Calculated properties

C3W4(11-20) surface [R-3m], 4.5 Å thick; DFT (r2SCAN); density of states N(E) averaged over approximately E_F ± 0.2 eV: 0.562 states/eV per atom